α-cristobalite SiO2(101) with 4.9 single silanols per nm², reaction O-SiH2(NEt2)* + NH3 → O-SiH(NH2)(NEt2)* + H2 (co-reactant's ligand exchange; following O-H* + SiH2(NEt2)2 → O-SiH2(NEt2)* + HNEt2; the grafted Si is bonded to one O of the surface), 1.63 nm² cell by transition-state theory on r2SCAN+rVV10 (remark: this method missed its lab check on barriers; a higher saddle may lie on the way) => log10 reaction rate (s⁻¹ per free site, from the gas, 1 Torr, 100 °C) -7.3, log10 reaction rate (s⁻¹ per free site, from the gas, 1 Torr, 200 °C) -5.5, log10 reaction rate (s⁻¹ per free site, from the gas, 1 Torr, 300 °C) -4.2, log10 reaction rate (s⁻¹ per free site, from the gas, 1 Torr, 400 °C) -3.4, log10(kf/s⁻¹) at 100 °C starting from the adsorbed pre-reaction complex -5.3, log10(kf/s⁻¹) at 200 °C starting from the adsorbed pre-reaction complex -1.7
adsorbate-free NiO(100), etch step PF3(g) → F (on 1 Ni) + PF2 (on 1 O), which forms POF2, where the POF2 is held as an anion (PF3 breaking its P-F bond), 1.38 nm² cell by transition-state theory on r2SCAN+rVV10 (remark: not checked against measurements; no Hubbard U) => log10 of the rate per empty site in s⁻¹ for gas-phase reactant at 1 Torr crossing the barrier at 25 °C -0.1, log10 of the rate per empty site in s⁻¹ for gas-phase reactant at 1 Torr crossing the barrier at 250 °C 0.5, log10 of the rate per empty site in s⁻¹ for gas-phase reactant at 1 Torr crossing the barrier at 600 °C 1.1, log10 k (k in s⁻¹) at 25 °C, starting from an intermediate -3.6, log10 k (k in s⁻¹) at 250 °C, starting from an intermediate 3.8, log10 k (k in s⁻¹) at 600 °C, starting from an intermediate 7.7
amorphous-phase AlOF, ligand transfer F* + Zn(CH3)2 → CH3* + ZnF(CH3), which hands CH3 to a top Al atom (originally bonded to 4 F and 2 O), 1.39 nm² cell by transition-state theory on rev-vdW-DF2//r2SCAN+rVV10 (remark: r2SCAN+rVV10 missed its lab check on barriers; a higher saddle may lie on the way; a lower path may exist; one site of one small amorphous model; the barrier may be largely the molecule's release from another site; the products lie above the transition state; the starting site has a lower form) => log10 of the rate per empty site in s⁻¹ for gas-phase reactant at 1 Torr crossing the barrier at 150 °C -9.2, log10 of the rate per empty site in s⁻¹ for gas-phase reactant at 1 Torr crossing the barrier at 250 °C -7.3, log10 of the rate per empty site in s⁻¹ for gas-phase reactant at 1 Torr crossing the barrier at 350 °C -6.0, log10 of the rate coefficient in s⁻¹ for crossing the activation barrier from the adsorbed state, 150 °C -1.2, log10 of the rate coefficient in s⁻¹ for crossing the activation barrier from the adsorbed state, 250 °C 1.3, log10 of the rate coefficient in s⁻¹ for crossing the activation barrier from the adsorbed state, 350 °C 3.1
β-Si3N4(0001) surface with 6.0 NH2 groups and 6.0 NH groups per nm², etch step (*N)2(*NH)ZrF + HF(g) → (*N)2ZrF2···*NH2 (HF adding across the Zr-N back bond (to *NH); Zr in place of the reacting Si atom; the site also has a dative bond to *NH), 1.50 nm² cell by transition-state theory on HSE06-D3(BJ)//r2SCAN+rVV10 (remark: r2SCAN+rVV10 missed its lab check on barriers) => log10 reaction rate (s⁻¹ per free site, from gas, 1 Torr, 250 °C) 2.9, log10 reaction rate (s⁻¹ per free site, from gas, 1 Torr, 600 °C) 3.0, log₁₀[k(25 °C)/s⁻¹] for reaction from the adsorbed complex 1.5, log₁₀[k(250 °C)/s⁻¹] for reaction from the adsorbed complex 6.5, log₁₀[k(600 °C)/s⁻¹] for reaction from the adsorbed complex 9.3
otherwise H-passivated diamond(001)-2×1, reaction H(g) + F* → HF(g) (abstraction by a radical) at a surface C atom, a neighbouring C bears H, 1.01 nm² cell by transition-state theory on ωB97M-V//r2SCAN+rVV10 (remark: r2SCAN+rVV10 missed its lab check on barriers) => base-10 logarithm of the per-site rate (s⁻¹, per free site) of barrier crossing from the gas at 1 Torr and 700 °C -0.6, base-10 logarithm of the per-site rate (s⁻¹, per free site) of barrier crossing from the gas at 1 Torr and 900 °C 0.5, base-10 logarithm of the per-site rate (s⁻¹, per free site) of barrier crossing from the gas at 1 Torr and 1100 °C 1.3
clean InAs(001)-β2(2×4), reaction SiH4(g) → SiH3* + H* (dissociative adsorption) at the two atoms of one dimer (bare As and bare As), the dimer is a top one, 2.96 nm² cell by transition-state theory on rev-vdW-DF2//r2SCAN+rVV10 (remark: r2SCAN+rVV10 missed its lab check on barriers) => base-10 logarithm of the per-site rate (s⁻¹, per free site) of barrier crossing from the gas at 1 Torr and 400 °C -6.7, base-10 logarithm of the per-site rate (s⁻¹, per free site) of barrier crossing from the gas at 1 Torr and 550 °C -4.8, base-10 logarithm of the per-site rate (s⁻¹, per free site) of barrier crossing from the gas at 1 Torr and 700 °C -3.4, lg(k/s⁻¹), adsorbed state → TS, at 400 °C 0.5, lg(k/s⁻¹), adsorbed state → TS, at 550 °C 2.6
hydroxylated β-Ga2O3 substrate, (010) face, OH site density 5.8 nm^-2 (terminal) and 5.8 nm^-2 (bridging), reaction O-Sn(tBu)(NMe2)2* + H2O → O-Sn(tBu)(NMe2)(OH)* + HNMe2 (co-reactant's ligand exchange; following O-H* + Sn(tBu)(NMe2)3 → O-Sn(tBu)(NMe2)2* + HNMe2; the grafted Sn is bonded to one O and one OH of the surface), 1.37 nm² cell by transition-state theory on r2SCAN+rVV10 (remark: this method missed its lab check on barriers; a higher saddle may lie on the way; a lower path may exist; the barrier may be largely the molecule's release from another site) => base-10 logarithm of the per-site rate (s⁻¹, per free site) of barrier crossing from the gas at 1 Torr and 100 °C 1.1, base-10 logarithm of the per-site rate (s⁻¹, per free site) of barrier crossing from the gas at 1 Torr and 200 °C 1.3, base-10 logarithm of the per-site rate (s⁻¹, per free site) of barrier crossing from the gas at 1 Torr and 300 °C 1.5, base-10 logarithm of the per-site rate (s⁻¹, per free site) of barrier crossing from the gas at 1 Torr and 400 °C 1.7, lg(k/s⁻¹), adsorbed state → TS, at 100 °C 1.3, lg(k/s⁻¹), adsorbed state → TS, at 200 °C 3.9
otherwise H-covered Ge(001)-2×1, reaction SiH2Cl2(g) → SiHCl2* + H* (dissociative adsorption; SiHCl2 goes to the Sn atom and H to the Ge atom) at the two atoms of one dimer (bare Ge and bare Sn), 2.56 nm² cell by transition-state theory on rev-vdW-DF2//r2SCAN+rVV10 (remark: r2SCAN+rVV10 missed its lab check on barriers; one fragment hasn't reached its own site; the saddle may be that of another motion) => base-10 logarithm of the per-site rate (s⁻¹, per free site) of barrier crossing from the gas at 1 Torr and 300 °C -0.3, base-10 logarithm of the per-site rate (s⁻¹, per free site) of barrier crossing from the gas at 1 Torr and 400 °C 0.0, base-10 logarithm of the per-site rate (s⁻¹, per free site) of barrier crossing from the gas at 1 Torr and 500 °C 0.3, log10 k (s⁻¹) for barrier crossing starting from an intermediate, 300 °C 8.2, log10 k (s⁻¹) for barrier crossing starting from an intermediate, 400 °C 8.9, log10 k (s⁻¹) for barrier crossing starting from an intermediate, 500 °C 9.4
H-terminated Si(110) (one H per surface Si atom), etch step (*Si)(*SiH)2Si(OCH3) + HF(g) → (*Si)(*SiH)SiF(OCH3) + *SiH2 (HF breaking the Si-Si chain bond), 1.25 nm² cell by transition-state theory on HSE06-D3(BJ)//r2SCAN+rVV10 (remark: r2SCAN+rVV10 missed its lab check on barriers) => log10 reaction rate (s⁻¹ per free site, from gas, 1 Torr, 25 °C) -24.2, log10 reaction rate (s⁻¹ per free site, from gas, 1 Torr, 250 °C) -12.7, log10 reaction rate (s⁻¹ per free site, from gas, 1 Torr, 600 °C) -6.4, log₁₀[k(25 °C)/s⁻¹] for reaction from the adsorbed complex -18.9, log₁₀[k(250 °C)/s⁻¹] for reaction from the adsorbed complex -5.4, log₁₀[k(600 °C)/s⁻¹] for reaction from the adsorbed complex 1.8
five-coordinate site of α-AlF3(01-12), ligand transfer F* + SiCl4 → Cl* + SiFCl3, which hands Cl to a top Al atom (originally bonded to 5 F; already with 1 Cl in place of as many F), 1.92 nm² cell by transition-state theory on RPBE//r2SCAN+rVV10 (remark: r2SCAN+rVV10 missed its lab check on barriers; other bonds change too; the barrier may be largely the molecule's release from another site) => log10 of the rate per empty site in s⁻¹ for gas-phase reactant at 1 Torr crossing the barrier at 150 °C -19.5, log10 of the rate per empty site in s⁻¹ for gas-phase reactant at 1 Torr crossing the barrier at 250 °C -15.7, log10 of the rate per empty site in s⁻¹ for gas-phase reactant at 1 Torr crossing the barrier at 350 °C -13.1
clean InSb(110), reaction Ga(CH3)3(g) → Ga(CH3)2* + CH3* (dissociative adsorption; Ga(CH3)2 goes to the Sb atom and CH3 to the In atom) at two bonded surface atoms (bare In and bare Sb), 1.80 nm² cell by transition-state theory on HSE06-D3(BJ)//r2SCAN+rVV10 (remark: r2SCAN+rVV10 missed its lab check on barriers) => base-10 logarithm of the per-site rate (s⁻¹, per free site) of barrier crossing from the gas at 1 Torr and 300 °C 3.7, base-10 logarithm of the per-site rate (s⁻¹, per free site) of barrier crossing from the gas at 1 Torr and 400 °C 3.1, base-10 logarithm of the per-site rate (s⁻¹, per free site) of barrier crossing from the gas at 1 Torr and 500 °C 2.7, lg(k/s⁻¹), adsorbed state → TS, at 300 °C 9.7, lg(k/s⁻¹), adsorbed state → TS, at 400 °C 10.1, lg(k/s⁻¹), adsorbed state → TS, at 500 °C 10.3
clean InP(110), reaction Zn(CH3)2(g) → ZnCH3* + CH3* (dissociative adsorption; ZnCH3 goes to the P atom and CH3 to the In atom) at two top atoms that face each other across a trough (bare In and bare P), 1.47 nm² cell by transition-state theory on rev-vdW-DF2//r2SCAN+rVV10 (remark: r2SCAN+rVV10 missed its lab check on barriers) => base-10 logarithm of the per-site rate (s⁻¹, per free site) of barrier crossing from the gas at 1 Torr and 550 °C 4.5, base-10 logarithm of the per-site rate (s⁻¹, per free site) of barrier crossing from the gas at 1 Torr and 700 °C 4.2, lg(k/s⁻¹), adsorbed state → TS, at 400 °C 12.1, lg(k/s⁻¹), adsorbed state → TS, at 550 °C 12.3
bare 4H-SiC (11-20) slab, etch step SF6(g) → 4 F (each on 1 Si) + SF2 (on 1 C) (SF6 breaking its S-F bond), 1.07 nm² cell by transition-state theory on HSE06-D3(BJ)//r2SCAN+rVV10 (remark: not checked against measurements; a spin crossing wasn't calculated) => log10 of the rate per empty site in s⁻¹ for gas-phase reactant at 1 Torr crossing the barrier at 25 °C -0.3, log10 of the rate per empty site in s⁻¹ for gas-phase reactant at 1 Torr crossing the barrier at 250 °C 1.1, log10 of the rate per empty site in s⁻¹ for gas-phase reactant at 1 Torr crossing the barrier at 600 °C 2.1, log10 of the rate coefficient in s⁻¹ for crossing the activation barrier from the adsorbed state, 25 °C 5.5, log10 of the rate coefficient in s⁻¹ for crossing the activation barrier from the adsorbed state, 250 °C 8.6, log10 of the rate coefficient in s⁻¹ for crossing the activation barrier from the adsorbed state, 600 °C 10.3
adsorbate-free MgO(100), etch step NF3(g) → F (on 1 Mg) + NF2 (on 3 Mg and 1 O), with the surface's O-Mg and Mg-O parted (NF3 breaking its N-F bond), 1.41 nm² cell by transition-state theory on RPBE//r2SCAN+rVV10 (remark: not checked against measurements) => log10 reaction rate (s⁻¹ per free site, from gas, 1 Torr, 25 °C) -19.1, log10 reaction rate (s⁻¹ per free site, from gas, 1 Torr, 250 °C) -9.9, log10 reaction rate (s⁻¹ per free site, from gas, 1 Torr, 600 °C) -4.8
BaF2(111), ligand transfer F* + Hacac → acac* + HF, which hands acac to a top Ba atom (originally bonded to 7 F), 1.48 nm² cell by transition-state theory on ωB97M-V//r2SCAN+rVV10 (remark: r2SCAN+rVV10 missed its lab check on barriers; a lower path may exist; the products lie above the transition state) => log10 of the rate per empty site in s⁻¹ for gas-phase reactant at 1 Torr crossing the barrier at 150 °C 1.2, log10 of the rate per empty site in s⁻¹ for gas-phase reactant at 1 Torr crossing the barrier at 250 °C 1.2, log10 of the rate per empty site in s⁻¹ for gas-phase reactant at 1 Torr crossing the barrier at 350 °C 1.2, log10 of the rate coefficient in s⁻¹ for crossing the activation barrier from the adsorbed state, 150 °C 4.4, log10 of the rate coefficient in s⁻¹ for crossing the activation barrier from the adsorbed state, 250 °C 6.1, log10 of the rate coefficient in s⁻¹ for crossing the activation barrier from the adsorbed state, 350 °C 7.3
germanium (100)-(2×1) surface, dimer dangling bonds each saturated by one H, reaction Ge-H* + SiH2Cl2 → Ge-SiH2Cl* + HCl (ligand exchange on a hydrogen-ended surface), 1.28 nm² cell by transition-state theory on RPBE//r2SCAN+rVV10 (remark: not checked against measurements) => base-10 logarithm of the per-site rate (s⁻¹, per free site) of barrier crossing from the gas at 1 Torr and 100 °C -26.6, base-10 logarithm of the per-site rate (s⁻¹, per free site) of barrier crossing from the gas at 1 Torr and 200 °C -20.5, base-10 logarithm of the per-site rate (s⁻¹, per free site) of barrier crossing from the gas at 1 Torr and 300 °C -16.5, base-10 logarithm of the per-site rate (s⁻¹, per free site) of barrier crossing from the gas at 1 Torr and 400 °C -13.7
HfF4(100), ligand transfer F* + SiBr4 → Br* + SiFBr3, which hands Br to a top Hf atom (originally bonded to 6 F), 1.52 nm² cell by transition-state theory on r2SCAN+rVV10 (remark: this method missed its lab check on barriers) => log10 of the rate per empty site in s⁻¹ for gas-phase reactant at 1 Torr crossing the barrier at 150 °C -3.3, log10 of the rate per empty site in s⁻¹ for gas-phase reactant at 1 Torr crossing the barrier at 250 °C -2.7, log10 of the rate per empty site in s⁻¹ for gas-phase reactant at 1 Torr crossing the barrier at 350 °C -2.3, log10 of the rate coefficient in s⁻¹ for crossing the activation barrier from the adsorbed state, 150 °C 2.5, log10 of the rate coefficient in s⁻¹ for crossing the activation barrier from the adsorbed state, 250 °C 4.3, log10 of the rate coefficient in s⁻¹ for crossing the activation barrier from the adsorbed state, 350 °C 5.5
AlN(000-1) under H coverage, reaction InCH3(g) + H* → InH(CH3)* (insertion in a surface bond) at a surface N atom, H on three top atoms in four, 1.00 nm² cell by transition-state theory on HSE06-D3(BJ)//r2SCAN+rVV10 (remark: not checked against measurements) => log10 reaction rate (s⁻¹ per free site, from the gas, 1 Torr, 1100 °C) 1.7, log10 reaction rate (s⁻¹ per free site, from the gas, 1 Torr, 1350 °C) 2.0, log10 reaction rate (s⁻¹ per free site, from the gas, 1 Torr, 1600 °C) 2.2, log10(kf/s⁻¹) at 1100 °C starting from the adsorbed pre-reaction complex 7.7, log10(kf/s⁻¹) at 1350 °C starting from the adsorbed pre-reaction complex 8.6, log10(kf/s⁻¹) at 1600 °C starting from the adsorbed pre-reaction complex 9.3
hydroxylated α-Al2O3(0001) surface with 15.3 nm⁻² of bridging OH, reaction O-H* + SiBr4 → O-SiBr3* + HBr (first ligand exchange), 1.37 nm² cell by transition-state theory on rev-vdW-DF2//r2SCAN+rVV10 (remark: r2SCAN+rVV10 missed its lab check on barriers) => log10 reaction rate (s⁻¹ per free site, from the gas, 1 Torr, 100 °C) -5.5, log10 reaction rate (s⁻¹ per free site, from the gas, 1 Torr, 200 °C) -4.1, log10 reaction rate (s⁻¹ per free site, from the gas, 1 Torr, 300 °C) -3.2, log10 reaction rate (s⁻¹ per free site, from the gas, 1 Torr, 400 °C) -2.6, log10(kf/s⁻¹) at 100 °C starting from the adsorbed pre-reaction complex 0.6, log10(kf/s⁻¹) at 200 °C starting from the adsorbed pre-reaction complex 3.1
Si0.5Ge0.5(100)-(2×1), with one Cl on each dimer atom, etch step (*Si)GeCl3 + Cl(g) → *Si• + GeCl4(g) (Cl• breaking the last Ge-Si back bond, from the Ge side; once the site has reacted with 2 Cl2), at a site where one Ge atom starts bonded to Cl at 2.17, Cl at 2.17, Cl at 2.17, Si at 2.52 Å, 1.22 nm² cell by transition-state theory on r2SCAN+rVV10 (remark: this method missed its lab check on barriers; includes the strain of a crowded layer; one random arrangement of the alloy; semilocal DFT tends to lower or remove radicals' barriers; without the halogen atom's spin-orbit coupling) => log10 of the rate per empty site in s⁻¹ for gas-phase reactant at 1 Torr crossing the barrier at 25 °C 3.6, log10 of the rate per empty site in s⁻¹ for gas-phase reactant at 1 Torr crossing the barrier at 250 °C 3.8, log10 of the rate per empty site in s⁻¹ for gas-phase reactant at 1 Torr crossing the barrier at 600 °C 4.0
clean GaN(10-10), reaction N2H4(g) → NH2* + NH2* (dissociative adsorption; NH2 goes to the Ga atom and NH2 to the N atom) at two top atoms that face each other across a trough (bare Ga and bare N), 1.32 nm² cell by transition-state theory on ωB97M-V//r2SCAN+rVV10 (remark: r2SCAN+rVV10 missed its lab check on barriers) => base-10 logarithm of the per-site rate (s⁻¹, per free site) of barrier crossing from the gas at 1 Torr and 700 °C -2.3, base-10 logarithm of the per-site rate (s⁻¹, per free site) of barrier crossing from the gas at 1 Torr and 900 °C -1.4, base-10 logarithm of the per-site rate (s⁻¹, per free site) of barrier crossing from the gas at 1 Torr and 1100 °C -0.7, lg(k/s⁻¹), adsorbed state → TS, at 700 °C -0.5, lg(k/s⁻¹), adsorbed state → TS, at 900 °C 2.1, lg(k/s⁻¹), adsorbed state → TS, at 1100 °C 4.0
adsorbate-free GaAs(110), reaction AsH3(g) → AsH2* + H* (dissociative adsorption; AsH2 goes to the Ga atom and H to the As atom) at two top atoms that face each other across a trough (bare Ga and bare As), 1.35 nm² cell by transition-state theory on ωB97M-V//r2SCAN+rVV10 (remark: r2SCAN+rVV10 missed its lab check on barriers) => base-10 logarithm of the per-site rate (s⁻¹, per free site) of barrier crossing from the gas at 1 Torr and 400 °C 1.6, base-10 logarithm of the per-site rate (s⁻¹, per free site) of barrier crossing from the gas at 1 Torr and 550 °C 1.8, base-10 logarithm of the per-site rate (s⁻¹, per free site) of barrier crossing from the gas at 1 Torr and 700 °C 2.0, lg(k/s⁻¹), adsorbed state → TS, at 400 °C 7.3, lg(k/s⁻¹), adsorbed state → TS, at 550 °C 8.2, lg(k/s⁻¹), adsorbed state → TS, at 700 °C 8.9
surface-fluorinated monoclinic HfO2(-111) (F coverage: 18.3 atoms/nm²), ligand transfer F* + PCl3 → Cl* + PFCl2, which hands Cl to a top Hf atom (originally bonded to 5 F and 3 O), 1.31 nm² cell by transition-state theory on r2SCAN+rVV10 (remark: this method missed its lab check on barriers; a lower path may exist; the starting site has a lower form; the surface is metastable, as it has a lower form) => log10 of the rate per empty site in s⁻¹ for gas-phase reactant at 1 Torr crossing the barrier at 150 °C -11.6, log10 of the rate per empty site in s⁻¹ for gas-phase reactant at 1 Torr crossing the barrier at 250 °C -9.3, log10 of the rate per empty site in s⁻¹ for gas-phase reactant at 1 Torr crossing the barrier at 350 °C -7.7, log10 of the rate coefficient in s⁻¹ for crossing the activation barrier from the adsorbed state, 150 °C -5.8, log10 of the rate coefficient in s⁻¹ for crossing the activation barrier from the adsorbed state, 250 °C -2.4, log10 of the rate coefficient in s⁻¹ for crossing the activation barrier from the adsorbed state, 350 °C -0.1
pristine rutile GeO2(110), etch step Br2(g) → Br (on 1 Ge) + Br (on 1 O) (Br2 breaking its Br-Br bond), 1.07 nm² cell by transition-state theory on r2SCAN+rVV10 (remark: not checked against measurements; may be too low, as electrons may enter the slab's coarsely sampled conduction band; sensitive to the slab's thickness) => log10 reaction rate (s⁻¹ per free site, from gas, 1 Torr, 250 °C) -2.6, log10 reaction rate (s⁻¹ per free site, from gas, 1 Torr, 600 °C) -0.8, log₁₀[k(25 °C)/s⁻¹] for reaction from the adsorbed complex -7.0, log₁₀[k(250 °C)/s⁻¹] for reaction from the adsorbed complex 1.2, log₁₀[k(600 °C)/s⁻¹] for reaction from the adsorbed complex 5.5